{"formula": "HfSn2SiO8", "sg": "No. 12", "xc": "vdW-DF-C09", "remark": "doubtful: it includes the strain energy of another functional's geometry", "formation energy [eV atom⁻¹]": -2.44}
{"formula": "TaNbP2", "sg": "Imm2", "case": "-2% biaxial strain in the (010) plane", "xc": "PET-MAD-S 1.6 (machine-learned potential)", "total energy per atom referenced to zero strain [meV/atom]": 12.68, "⟨σ_∥⟩ (tension positive) [GPa]": -6.504}
{"formula": "KAgBrI", "sg": "No. 160", "case": "at 1.5 GPa", "xc": "GLLB-SC", "directional harmonic mean hole mass ⟨1/m_h*⟩⁻¹ [mₑ]": 0.884}
{"formula": "CrB-type HfAl", "case": "at 15 GPa", "xc": "PBE", "mean density of states in a window of roughly ±0.2 eV centred on E_F [states/eV per atom]": 0.522, "average band velocity magnitude at E_F [10⁵ m/s]": 4.956}
{"formula": "RbNaO8I2", "sg": "R3m", "xc": "PBE+D3(BJ)", "conduction-band effective mass [mₑ]": 0.88}
{"formula": "TiSi3O8", "sg": "No. 71", "xc": "HSE06", "calculated band-gap energy [eV]": 3.62}
{"formula": "PZT 50/50 (Pb2ZrTiO6)", "sg": "No. 87", "xc": "r2SCAN", "remark": "without LO-TO splitting", "highest phonon wavenumber at q = 0 (without LO–TO splitting) [cm^-1]": 797}
{"formula": "high-pressure rhombohedral KO3Cl", "case": "on the lattice of KO3Br", "xc": "PBEsol", "wavenumber of the lowest-lying optical phonon at the Brillouin zone centre (negative if imaginary) [cm^-1]": 87.51, "average ε_∞": 2.448, "isotropically averaged refractive index n(λ → ∞)": 1.565, "birefringence (n_e − n_o)": -0.127, "observed": "unstrained KO3Cl (P21/m): size of the birefringence = 0.115 (at 589 nm); unstrained KO3Cl (monoclinic, P21/m): refractive index = 1.409 (at 589 nm, lower of two listed indices)"}